formula, space group, case, method, ionization potential [eV]
tetragonal LaAlO₃(100) surface, #140, 8.1 Å film, GGA-PBE, 6.07